Ti3C2Cl (space group P-3m1) by PBEsol → net spin moment 0.00 Bohr magnetons per atom
BeHfSe2 (space group P63mc) by r2SCAN+rVV10 → B$_0$ 103 GPa
tetragonal Si$_7$S$_4$ (space group I$\bar{4}$2m, No. 121) by r2SCAN → B$_0$ 47 GPa
monoclinic Na$_2$AgAl$_3$Se$_6$ (space group C2/c, No. 15), temperature: 300 by r2SCAN → lattice thermal conductivity along the most conductive direction at 300 K (BTE, r2SCAN) 0.60 W/(m·K), direction-averaged phonon thermal conductivity of the isotopically pure crystal at 300 K from the Boltzmann transport equation with r2SCAN 0.49 W/(m·K), four-phonon contribution to the total scattering rate of heat-carrying phonons at 300 K (BTE, r2SCAN) 23.0 %, thermal-conductivity-weighted median phonon mean free path at 300 K from r2SCAN BTE calculations 3.8 nm, phononic thermal conductivity κ$_{ph}$ parallel to the crystallographic a axis at 300 K from the BTE at the r2SCAN level 0.60 W/(m·K), κ$_L$ along b at 300 K (r2SCAN, phonon BTE) 0.53 W/(m·K)
rhombohedral BiGeSe$_3$ (space group R$\bar{3}$, No. 148) by HSE06+D3 → average volume per atom 26.2 Å³ per atom
orthorhombic SrLu$_2$NiO$_5$ (space group Pnma, No. 62) by r2SCAN → calculated band gap 1.61 eV
tetragonal ZnNi$_2$O$_4$ (space group I4$_1$/a, No. 88) by r2SCAN+U → average volume per atom 9.8 Å³ per atom
monoclinic Cu$_3$In$_2$CmO$_6$ (space group C2/m, No. 12), temperature: 300, grain: 50 by HSE06 → τ$_{4ph}$⁻¹/τ$_{tot}$⁻¹ for heat-carrying phonons at T = 300 K (HSE06, Boltzmann equation) 8.9 %, phonon MFP at 50% of cumulative κ$_L$ at 300 K from the HSE06 Boltzmann transport equation 56.4 nm, κ$_L$/κ$_L$,bulk for a grain size of 50 nm (HSE06, 300 K) 50 %